Calculated properties

Within TASK, PdS2Br6 (space group P-1) (remark: doubtful) is found to have a hole effective mass (harmonic mean over directions) of 1.666 m₀. Li2Bi2ZrO4Se2 (space group I4/mmm) was studied in LDA+U, where its hole effective mass (harmonic mean over directions) equals 0.651 m₀. Within HLE16, CuAlS2 (space group P42/m) is found to have a hole effective mass (harmonic mean over directions) of 3.247 m₀. In the lab, CuAlS2 (I-42d) shows a hole mass of 1.1 m_e (single crystal, heavy holes, topmost valence band V1, from exciton translation mass 1.0-1.3, exciton reflectivity analysis). RbSeO₂F (space group P2₁/m) was studied in DFT (r2SCAN) (remark: doubtful), where its hole effective mass (harmonic mean over directions) equals 3.954 m₀. MgZrS2 (space group P63/mmc) was studied in SOGGA11 (remark: doubtful: the gap is so narrow that the bands may be inverted), where its hole effective mass (harmonic mean over directions) equals 0.367 m₀. C10H6Tl2F4N4 (space group C2/m) (at 3 GPa) was studied in r²SCAN+D3(BJ) (remark: doubtful), where its hole effective mass (harmonic mean over directions) equals 2.116 m₀. Within DFT-LDA, C₂H₂BClF₃N (space group P1̄) (under an applied pressure of 1 GPa) (remark: doubtful) is found to have a hole effective mass (harmonic mean over directions) of 4.239 m₀. Within rev-vdW-DF2, LiCdI₃ (space group C2/m) is found to have a hole effective mass (harmonic mean over directions) of 0.722 m₀. Within r²SCAN+D3(BJ), massicot (PbO) (-1.6% [001] uniaxial strain) (remark: doubtful) is found to have a hole effective mass (harmonic mean over directions) of 2.398 m₀. Sb₄N₆Se (space group Pnnm) was studied in DFT (PBEsol) (remark: doubtful: it relaxed to a cell whose proportions differ from the given one's by over 8%), where its hole effective mass (harmonic mean over directions) equals 1.689 m₀, its isotropic shear modulus μ (Hill approximation) equals 10.86 GPa, its Young's modulus E in the Hill approximation equals 28.22 GPa, its VRH Poisson's ratio equals 0.299 and its longitudinal wave velocity of the polycrystalline aggregate equals 2.821 km s⁻¹. Au₂CdSiS₃Se (space group Cm) was studied in mBJ, where its hole effective mass (harmonic mean over directions) equals 0.536 m₀ and its median energy of optical transitions equals 5.733 eV. Within r²SCAN+rVV10, SnPtS₄ (space group P3m1) (-1% isotropic strain within the (0001) plane) is found to have a hole effective mass (harmonic mean over directions) of 1.443 m₀, a ΔE vs. the undeformed cell of 2.726 meV/atom and an avg. in-plane stress (+ = tension) of -2.032 GPa. Within DFT (PBEsol), SrCdF₄ (space group Cmcm) (remark: doubtful) is found to have a hole effective mass (harmonic mean over directions) of 2.463 m₀. Within DFT (PBEsol), BiF3 (space group P63/mmc) (remark: doubtful) is found to have a hole effective mass (harmonic mean over directions) of 1.934 m₀. MgGe2I6 (space group C2/m) was studied in rev-vdW-DF2 (remark: doubtful), where its hole effective mass (harmonic mean over directions) equals 0.935 m₀. Within LAK, SrTiO₃ (space group I4/m) (+2% isotropic strain within the (001) plane) is found to have a hole effective mass (harmonic mean over directions) of 2.309 m₀.